Computed values

compound; space group; case; method; remark; result
rhombohedral HgCd4S2Te3; R3m; -; optB86b-vdW; doubtful: it includes the strain energy of another functional's geometry; E_form -0.39 eV/atom
tetragonal Sr2CuO4; I4/mmm; -; r2SCAN; -; atomic volume 13.0 A^3/atom
trigonal CaCu2Se2; P-3m1; -; r2SCAN; -; "density 5.534 g/cc; average nearest-neighbor distance 2.573 Å; a-axis length 4.077 Å; c 6.778 Å; Cu-site bond length averaged over the 7 nearest neighbours 2.659 Å"
rhombohedral ordered AlAs0.4P0.6; R3m; (0001)-plane biaxial strain: +1.5%; HSE06; -; calculated band gap Eg 2.06 eV
monoclinic Sr2Mg3AsP7; Cm; -; LDA; doubtful: it includes the strain energy of another functional's geometry; E_form -0.61 eV/atom
orthorhombic ordered Mg0.5Zn0.5O; Cmmm; at a pressure of 3 GPa; PBEsol; -; "average lattice thermal conductivity at 300 K 24.61 W/(m K); average lattice thermal conductivity of the isotopically pure crystal at 300 K 26.13 W/(m K)"
tetragonal Sr2CaMgO4; I-4m2; -; PBEsol+D3(BJ); doubtful; hole effective mass mh* harmonically averaged over directions 1.250 mₑ
tetragonal Cu3AgCl4; I-42m; (001)-plane biaxial strain: -0.8%; TASK; -; calculated band gap Eg 1.53 eV
SiGe7; P3m1; -; PET-MAD-S 1.6 (machine-learned potential); -; E_form 0.01 eV/atom
orthorhombic Ca3CdO4; Pmmm; -; MACE-MPA-0 (machine-learned potential); -; "GH 64.03 GPa; modulus of elasticity (Hill average) 160.1 GPa; VRH Poisson's ratio 0.250; longitudinal wave speed cL in a polycrystal 6.598 km s⁻¹; transverse elastic wave velocity in the polycrystal 3.809 km s⁻¹; θD from elastic constants 523.0 K"
tetragonal MgMoPd6; P4/mmm; -; HSE06; without LO-TO splitting; highest phonon wavenumber at q = 0 (without LO–TO splitting) 251 cm⁻¹
omega-Nb; P6/mmm; -; rMS-RPBEl; -; "density of states within about 0.2 eV of the Fermi energy 0.962 states/eV per atom; mean carrier speed at the Fermi energy 4.476 10⁵ m/s"
orthorhombic TaVN2; Pmm2; -; MACE-MPA-0 (machine-learned potential); without LO-TO splitting; highest phonon wavenumber at q = 0 (without LO–TO splitting) 499 cm⁻¹
SrAg2Te2; I4/mmm; -; LDA; -; CBM effective mass 0.19 mₑ
tetragonal Ba2MgAl7; P-4m2; in the unit cell of Ba2ZnAl7; HSE03; -; calculated band gap Eg 0.00 eV
monoclinic CaSe3; Pc; -; r2SCAN; doubtful; "mean high-frequency relative permittivity 9.194; n_avg (long-wavelength limit, mean over directions) 3.032"
tetragonal W2Ni4Al3Ge3; I4/mmm; -; PBEsol; -; calculated band gap Eg 0.00 eV
tetragonal Ga3P2Sb; I-4m2; (001)-plane biaxial strain: +2.4%; PET-OMat-S (machine-learned potential); -; "strain energy 8.018 meV/atom; average of the two in-plane principal stresses (tension taken as positive) 2.263 GPa"
Na4Ta3NbO12; Im-3m; -; PBEsol; doubtful; hole effective mass mh* harmonically averaged over directions 1.612 mₑ
cubic SrCu5; F-43m; -; r2SCAN; -; "density 7.352 g/cc; average nearest-neighbor distance 2.649 Å; a-axis length 7.155 Å; avg. 1NN shell distance (Cu site) 2.716 Å"
rhombohedral Sc2InAlN4; R-3m; -; PET-OMAD-S (machine-learned potential); -; "c44 96.58 GPa; VRH Poisson's ratio 0.261; longitudinal wave speed cL in a polycrystal 8.056 km s⁻¹; transverse elastic wave velocity in the polycrystal 4.578 km s⁻¹; θD from elastic constants 685.7 K"
hexagonal V2W3N5; P-6m2; -; r2SCAN; -; density of states within about 0.2 eV of the Fermi energy 0.431 states/eV per atom
monoclinic ThSe2Cl2; C2/m; (001)-plane biaxial strain: +1.5%; r2SCAN+D3(BJ); -; lowest zone-center optical phonon frequency (negative if imaginary) 30.10 cm⁻¹
L12 TiPd3; -; -; MEAM (force field); without LO-TO splitting; highest phonon wavenumber at q = 0 (without LO–TO splitting) 260 cm⁻¹
hexagonal Ca3SeC3; P-6m2; -1.5% strain applied along the [0001] axis; SG4; -; atomic volume 18.3 A^3/atom
tetragonal ordered Mg0.75Cd0.125Zn0.125; I4/mmm; -; PET-OMat-S (machine-learned potential); -; "GH 14.13 GPa; modulus of elasticity (Hill average) 37.55 GPa; c11 62.11 GPa; c12 16.47 GPa; c13 33.28 GPa; c33 39.36 GPa"
hexagonal La2Cu2SbP; P-6m2; -; HISS; -; calculated band gap Eg 0.00 eV
monoclinic Zn3CdO2S2; C2; (001)-plane biaxial strain: +1%; HSE06; -; calculated band gap Eg 2.10 eV
trigonal PbGeSi4; P3m1; -; LDA; doubtful: it includes the strain energy of another functional's geometry; E_form 0.23 eV/atom
tetragonal Ca2GeSiN4; I-4; -; PBEsol; -; atomic volume 12.4 A^3/atom
orthorhombic WMoGe2Si2; Amm2; -; PET-OMat-S (machine-learned potential); -; bulk modulus B0 181 GPa
K2BaMoWO8; R3m; -; GW (G₀W₀@PBEsol); -; calculated band gap Eg 6.87 eV